{"formula": "W_2 cluster on the clean TaC(100) surface", "case": "lowest form found, unreacted with the surface", "xc": "RPBE", "remark": "the same calculation in r2SCAN+rVV10 missed its lab check", "binding energy per atom relative to isolated adatoms (positive = bound) [eV]": 1.18, "energy to remove one atom from the cluster as an isolated adatom [eV]": 2.37, "energy per atom relative to the bulk metal [eV]": 2.60, "cohesive energy per atom of the adsorbed cluster, including its bonding to the surface, vs. free atoms (positive = bound) [eV]": 5.06}
{"formula": "pristine Ru(0001)", "case": "reaction Ru(dmpd)2 → C14H21Ru* + H* (by C-H scission; Ru(dmpd)2 = bis(2,4-dimethylpentadienyl)ruthenium) at a full inhibitor layer of bis(dimethylamino)dimethylsilane (bound by SiMe2(NMe2)2 → SiC6H17N2* + ½ H2; 1.9 per nm²), 1.57 nm² cell, gas at 10 Pa", "xc": "transition-state theory on rev-vdW-DF2//r2SCAN+rVV10", "remark": "not checked against measurements; a product has no bond to the surface, and might desorb; the inhibitors move aside, over an unknown barrier; with estimated vibrations", "log kb (base 10, backward reaction, s⁻¹) at 250 °C": 6.6}